compound & system & functional & remark & binding energy (positive if bound) relative to interstitial F 3.5 Å into the orthorhombic Hf0.5Zr0.5O2 (Fermi level at the VBM of orthorhombic Hf0.5Zr0.5O2) [eV] & binding energy (positive if bound) relative to interstitial F 3.5 Å into the orthorhombic Hf0.5Zr0.5O2 (Fermi level at mid-gap of orthorhombic Hf0.5Zr0.5O2) [eV] \\
\hline
an O vacancy with added F near the interface of orthorhombic Hf0.5Zr0.5O2(100) on amorphous SiO2 & 0.7 Å into the orthorhombic Hf0.5Zr0.5O2 from interface 1 & HSE06 hybrid DFT & one site in one model; a lower state of another sort isn't counted; not checked against measurements & 2.87 & 2.87 \\